Simulation summary

formula, space group, experimental value, functional, K0 [GPa]
Ti6NiZn, "Pm-3, #200", -, PET-OMat-S (machine-learned potential), 112
NbVCN, "Pmm2, #25", -, PET-OMat-S (machine-learned potential), 306
PtPdIn2, C2/m, -, PET-OMAD-S (machine-learned potential), 128
Sr2TiNbO6, "P4/mmm, #123", -, SevenNet-0 (machine-learned potential), 165
orthorhombic germanium monosulfide, -, bulk modulus 40.7 GPa (alpha-SnS type), rVV10, 31
zinc-blende SiGe, -, -, DFT (PBE), 74
PbSi5Ge6, "Pmm2, #25", -, PET-OMAD-S (machine-learned potential), 68
Zr3Ta3Mo2Si4, "Amm2, #38", -, MACE-MPA-0 (machine-learned potential), 184